Calculated properties

Formula	Symmetry	System	Method	Remark	Result
PtTiO4	Imm2	-	SCAN+rVV10	-	calculated minimum vertical band gap 0.393 eV
scheelite-type yttrium orthovanadate	-	uniaxial strain ∥ [001]: -4.5%	SevenNet-0 (machine-learned potential)	-	E(ε) − E(0) 11.75 meV/atom; σ (uniaxial, tension positive) -6.889 GPa
Al2Ga3As5	I-4m2	-	PET-MAD-S 1.6 (machine-learned potential)	-	volume 23 Å³ per atom
W4CuAgGa2	Pm	-	PET-OMat-S (machine-learned potential)	-	ΔE_f 0.2 eV/atom
TiNbSnS6	P-31c	-	r2SCAN+D3(BJ)	doubtful: the average over energy may be far from the value at the Fermi level itself, and can even change the other way	DOS within ~0.4 eV of E_F 0.255 states/eV per atom
CaMg2Ge2	I4/mmm	-	PBEsol	-	ΔE_f -0.4 eV/atom
mercury(I) iodide	I4/mmm	-3% equibiaxial strain in (001)	r2SCAN+D3(BJ)	-	E(ε) − E(0) 6.434 meV/atom; average in-plane stress (tensile positive) -1.012 GPa
CrMo6V	Cmmm	-	WC	-	DOS within ~0.2 eV of E_F 0.623 states/eV per atom
Sn4Cu2Au	C2/m	-	PET-OMAD-S (machine-learned potential)	-	volume 20 Å³ per atom
NbSn2Se2Te4	P3m1	-	r2SCAN+D3(BJ)	-	DOS within ~0.2 eV of E_F 0.436 states/eV per atom
Zn2WZr5	I4/mmm	-	PET-OMAD-S (machine-learned potential)	-	ΔE_f -0.1 eV/atom
Rh2TaMg	Fm-3m	-	PET-OMat-S (machine-learned potential)	-	elastic stiffness constant C11 186.1 GPa; elastic stiffness constant C12 187.2 GPa; elastic stiffness constant C44 79.71 GPa
TaRuCo2	I4/mmm	-	RPA@r2SCAN	doubtful: it includes the strain energy of another functional's geometry	ΔE_f -0.1 eV/atom
Na2SiSe3	Cmc21	+1% equibiaxial strain in (001), other strain components zero	HSE06	-	calculated VBM–CBM gap 3.1 eV
NbSn2HfS8	C2/m	-	PBEsol	-	volume 23 Å³ per atom
Ni7Hf	P-6m2	-	PBEsol	-	magnetization M 0.2 μ_B/atom
In2YKI6	R3	-	LAK	doubtful: it includes the strain energy of another functional's geometry	ΔE_f -1.4 eV/atom
PuGe2	C2/c	uniaxial strain ∥ [001]: +0.75%	PBEsol	-	magnetization M 0.0 μ_B/atom
Al2Te2S3	C2/m	-	MACE-MPA-0+D3(BJ) (machine-learned potential)	without LO-TO splitting	ω_max(Γ) 434 cm⁻¹
URuAl5	P4/mmm	-	r²SCAN	not the ground state; doubtful	ΔE_f -0.4 eV/atom
CoFe2	P-3m1	+2.4% equibiaxial strain in (0001)	HSE12s	-	DOS within ~0.2 eV of E_F 0.348 states/eV per atom; spin polarization near the Fermi level -42.22 %; largest atomic spin magnetic moment 3.221 Bohr magnetons
ZnSnEu3Te5	R3m	-1.5% equibiaxial strain in (0001)	r²SCAN	-	magnetization M 2.1 μ_B/atom
SiZrTi2O8	P422	-	r²SCAN	-	median optical excitation energy 6.774 eV
Co3Si	P63/mmc	-	HSE06	-	volume 10 Å³ per atom